crystal; symmetry; case; theory; remark; result
3C-SiC; F-43m; B on Si's site next to a vacancy of Si, 3C polytype, charge -1, spin 1, about Cs symmetry, nucleus: C with 1 B at 1.66 Å and 2 Si at 1.88 Å, 3.58 Å from the atom with the most spin; HSE06; "the ground state is unsure; may be spin-contaminated"; "¹³C Fermi contact term a -25.4 MHz; b(¹³C) (where A∥ = a + 2b) -20.8 MHz; local spin population from Voronoi analysis -0.497 electrons; PAW-sphere s spin population of the atom -0.015 electrons; integrated p spin density inside the atomic PAW sphere -0.232 electrons"
O2 adsorbed on GaN(0001), with H on three in four of the top Ga atoms; -; coverage 0.95 per nm², intact; rev-vdW-DF2//r2SCAN+rVV10; "not checked against measurements; the slab has an unscreened polarization field; at best metastable, as a reacted form is lower in r2SCAN+rVV10"; adsorbate binding energy E_b (more negative = stronger binding) -0.29 eV
bare (0001) surface of β-Si₃N₄; -; "band of the antisymmetric C-H stretch of CH3 bonded to Si (the lower in wavenumber of 2 such; one mode per cell) at the reacting site after the step SiMe3(NMe2) → SiMe3* + NMe2*, cell area 1.5 nm²"; r2SCAN+rVV10; "not checked against measurements; the product may have lower forms"; integrated IR absorption intensity per cell, polarised along the surface normal 5.0 km/mol
rhombohedral ZnInGaO₄; R3m; arsenic incorporated on the oxygen sublattice, ordered model, O site with 1 Ga and 3 Zn neighbors, q = -1, without phonon-carrier scattering, isotropic average; r2SCAN + T-matrix and Boltzmann transport; "this method missed its lab check on dopants that give free carriers; the defect's scattering is probably a little low; the change in the bonds probably reaches beyond the atoms calculated; the real, disordered material conducts heat much less well"; "lattice thermal conductivity at 300 K for a defect concentration of 1 × 10¹⁷ cm⁻³ 24.0 W/m-K; lattice thermal conductivity κ_L (300 K, 1e18 defects/cm³) 23.8 W/m-K; lattice thermal conductivity at 300 K for a defect concentration of 1 × 10¹⁹ cm⁻³ 22.4 W/m-K; k_ph (300 K, defect conc. 1e20 cm⁻³) 17.1 W/m-K; lattice thermal conductivity at 300 K for a defect concentration of 1 × 10²¹ cm⁻³ 9.51 W/m-K"
wurtzite AlN; -; defect pair of carbon incorporated on the nitrogen sublattice and magnesium incorporated on the aluminum sublattice, charge 0, spin 1, about Cs symmetry, nucleus: C with 3 Al at 1.95 to 2.03 Å and 1 Mg at 2.24 Å, part of the defect and with the most spin; DD-PBE0 on HSE06 geometries; the ground state is unsure; "¹³C Fermi contact term a 18.9 MHz; b(¹³C) (where A∥ = a + 2b) -30.7 MHz; local spin population from Voronoi analysis 1.310 electrons"
amorphous ternary oxide containing indium and zinc in a mole ratio of 2 to 1; -; "O atom (neighbours In at 2.11 Å (which has 5 O), In at 2.13 Å (5 O), In at 2.14 Å (5 O), Zn at 2.29 Å (3 O); 3.41 Å from the defect) at an O vacancy holding one H (charge -1; as H on metal; the missing O was bonded to 4 In; nearest metals In at 1.7 Å, In at 2.4 Å, In at 2.5 Å, In at 2.5 Å and Zn at 2.8 Å)"; r2SCAN; "such values missed their lab check; a learned potential made the glass; it may ionize in a larger cell; metals trap two of the electrons, and in HSE06 such forms are almost never as stable as charge +1; includes a lasting rearrangement of the glass"; "electric quadrupole coupling constant C_Q of the O-17 nucleus 3.42 MHz; electric-field-gradient (EFG) asymmetry η 0.67"
cubic Ni; Fm3̄m; under [100] uniaxial tensile stress; PBEsol; past the first instability in PBEsol; total magnetic moment of the 1-atom cell at a tensile strain of 45% 0.61 μ_B
chemisorbed H atom on cyclopentadienyl-modified Ir(111) (1.9 ligands/nm²); -; surface cell area 1.61 nm²; RPBE//rev-vdW-DF2; "the same calculation in rev-vdW-DF2 missed its lab check on clean surfaces; the layer has a lower arrangement that the search missed; the clean surface's cell may differ in width"; adsorption energy difference from the bare surface (positive if weaker) 0.02 eV